Computed values

1. GaIn2Sb3 in C2/m, monoclinic, ordered C2/m structure: rev-vdW-DF2 (remark: doubtful: it includes the strain energy of another functional's geometry) relative energy vs. Immm ordering -3.711 meV atom⁻¹
2. Mo5CrN6 in C2/m: DFT (PBEsol) (remark: without LO-TO splitting) ω_max(Γ) 616 cm-1